{"formula": "metathesis reaction CrO2Cl2 + SiH2I2 → CrO2ClI + SiH2ClI in the gas phase", "xc": "ωB97X-D3(BJ)", "Cr-I distance (new bond in the first product) [Å]": 2.45, "Cr-I Mayer bond order (new bond in the first product)": 1.16, "Hirshfeld charge on the Cr in the first product [e]": 0.63, "Si-Cl distance (new bond in the second product) [Å]": 2.04, "Si-Cl Mayer bond order (new bond in the second product)": 1.18, "Hirshfeld charge on the Si in the second product [e]": 0.30}